BaZrS4 (C2/c) by PBEsol -> V/N 29 Å^3/atom
ZnFe2O4 (I41/amd) by PBEsol+DMFT -> largest long-lived d-shell local moment in the paramagnetic state 4.707 μB, largest unscreened (instantaneous) d-shell local moment 4.734 μB
BaCo2Si (P63/mmc), -1.2% biaxial strain in the (0001) plane by r2SCAN (remark: doubtful) -> local orbital moment on the most magnetic species 0.052 μB, E_strain 5.351 meV/atom, direction-averaged in-plane stress σ_ip (positive for tension) -3.465 GPa
In6P3BiSb2 (P3m1) by LDA -> V/N 29 Å^3/atom